Simulation summary

zinc-blende GaAs (F-43m), Be on Ga's site next to interstitial Li, charge 0, C3v symmetry | RPBE at r2SCAN's lattice (remark: may depend on the cell's size and k-points) | shortest Be–As bond length at the defect: 2.226 Å | length of the defect's Li-Be bond: 2.416 Å